Within r²SCAN, Ge5Si10C [No. 156] (+1% biaxial strain in the (0001) plane) is found to have a cell volume per atom of 20 Å³/atom.
Within r²SCAN, V6CrRu intermetallic [No. 65] (at 20 GPa) is found to have a longest Ru bond length in the first coordination shell of 2.513 Å and a volumetric strain of -7.283 %.
titanium mononitride [No. 187] was studied in HSE, where its magnetic moment equals 0.5 μ_B/atom.
Within GGA-PBEsol, Co7Pt intermetallic [No. 187] is found to have a magnetic moment of 1.5 μ_B/atom.
PbGeGa2F10 [No. 5] was studied in MGGAC, where its calculated direct gap Eg,dir equals 4.652 eV.
Al4GaInAs4P2 [No. 8] was studied in GGA-PBEsol, where its direction-averaged hole mass mh (harmonic mean) equals 0.215 m_0, its Hill-averaged shear modulus GH equals 39.45 GPa, its Young's modulus (Voigt–Reuss–Hill average) equals 100.3 GPa, its median ħω of optical transitions equals 4.188 eV and its Hill-averaged Poisson ratio equals 0.271.
Within r²SCAN, Zr2FeIn intermetallic [No. 123] (remark: doubtful: it relaxed to a cell whose proportions differ from the given one's by over 8%) is found to have a cell volume per atom of 20 Å³/atom.
Within GLLB-SC, α-boron trioxide (-3% uniaxial strain along [0001]) (remark: doubtful: the result may have an error that comes from the set-up or the analysis) is found to have a me* of 2.25 m_0.